First-principles data

Compound	System	Functional	Remark	Energy relative to the start at s = 1.77 Å [meV per 4-atom cell]	Energy relative to the start at s = 2.27 Å [meV per 4-atom cell]	Energy relative to the start at s = 2.65 Å [meV per 4-atom cell]
one monolayer of SiGeS₂ in the SnS structure type, oriented with Si,S above and Ge,S below	uniform ferroelectric switching at fixed lattice constants, s = path length over every atom	r2SCAN+rVV10	not checked against measurements; the gap closes away from the polar form, so it's sensitive to the k-mesh	914.3	336.4	0.0